[OFR2] AgBaSi3 in I4mm: energy of formation = -0.24 eV/atom
[PBEsol+SOC] FeCuS in P4/nmm: density of states within about 0.2 eV of the Fermi level = 0.418 states/eV per atom